Simulation summary

LuPaO$_{4}$ in I4$_{1}$/amd, #141
functional: HSE
net magnetic moment: 0.0 μB per atom